First-principles data

cleavage of the CH3CHFCH2–H bond in gas-phase CH3CHFCH3 (parent molecule: 2-fluoropropane) was studied in ωB97M-V//ωB97X-D3(BJ) (remark: not checked against measurements), where its BDE at 0 K equals 4.37 eV.
Within r2SCAN on r2SCAN+rVV10 geometries, a Si atom (in a molecule with no bond to the surface; bonded to 2 H and 2 N) of intact adsorbed SiH2(NEt2)2 on amorphous SiO2 with 4.1 Si-CH3 groups/nm² (surface coverage 0.69 nm⁻²) (remark: one small patch, and a learned potential made the glass) is found to have an atoms-in-molecules (AIM) charge on Si in the ground state of 2.87 e, a Bader charge on Si in the core-hole state, including the charge of the hole of 2.43 e and a screening electrons gained by the adsorbate with the core hole (Bader count, which overstates charge transfer) of 0.05.
Within HSE06-D3(BJ)//r2SCAN+rVV10, the reaction AlBr2* + F* + HBr(g) → AlBr3* + HF(g) at the added Al atom (originally bonded to 5 F) on α-AlF3(01-12) with one added AlF3 unit (1.92 nm² cell) (remark: not checked against measurements; a state may be metastable) is found to have a ligand-uptake reaction energy of 0.31 eV.
HfNiGe (Pnma) (crystal structure from r2SCAN, cell edges b, a, c in order of increasing length) was studied in DFT-r2SCAN, where its ⟨v_F⟩ equals 2.99 ×10⁵ m/s.